Computed values

Calculations on an O atom (bonded to 2 Ga and 1 Zn; 3.97 Å from the defect) at an O vacancy holding one H (charge -1; as H on metal; the missing O was bonded to 1 In and 3 Ga; nearest metals Ga at 2.0 Å, Ga at 2.2 Å, Ga at 2.5 Å, In at 2.5 Å and In at 2.9 Å) in non-crystalline InGaZnO<sub>4</sub> with HSE06 on r2SCAN geometries (remark: such values missed their lab check; a learned potential made the glass; metals trap two of the electrons, and in HSE06 such forms are almost never as stable as charge +1) yield a ¹⁷O quadrupole coupling C_Q (eQV_zz/h) of 4.89 MHz.